Simulation summary

Mo impurity at the Σ5 (310)[001] symmetric tilt grain boundary in face-centered cubic Cu, Γ = 1/0.81 atoms/nm² by GGA-PBEsol (remark: only its sign in r2SCAN was checked against measurements) -> Rice-Wang embrittlement energy per solute atom, signed negative for embrittlers and positive for cohesion enhancers, solute at its lowest-energy site on either fracture surface 0.40 eV
C at the Σ7 (321)[-111] STGB of bcc Mo, Γ = 1/0.93 atoms/nm² by GGA-PBEsol (remark: only its sign in r2SCAN was checked against measurements) -> Rice-Wang embrittlement energy per solute atom, signed negative for embrittlers and positive for cohesion enhancers, solute at its lowest-energy site on either fracture surface 0.37 eV
N at the (11-23)[1-100] symmetric tilt grain boundary of hcp Ru, Γ = 1/0.83 atoms/nm² by r²SCAN (remark: only its sign was checked against measurements; the host has moments that may be an artifact) -> Rice-Wang embrittlement energy per solute atom, signed negative for embrittlers and positive for cohesion enhancers, solute at its lowest-energy site on either fracture surface -1.38 eV, change in ideal work of separation per area, solute in its most stable free-surface site on either side -0.27 J m-2